crystal; space group; method; remark; result
Cd₂Hg₃S₂Te₃; Cm; Stillinger-Weber (force field); -; V/N 30 A^3/atom
Al₂BN₂P; P3m1; MACE-MPA-0 (machine-learned potential); without LO-TO splitting; highest optical phonon frequency at Γ 1094 cm-1
zirconium ruthenium iron germanide (ZrRuFeGe); F4̄3m; optPBE-vdW; -; formation energy -0.4 eV per atom
SrAl2ZrO6; P4/mmm; DFT-PBEsol; -; V/N 10 A^3/atom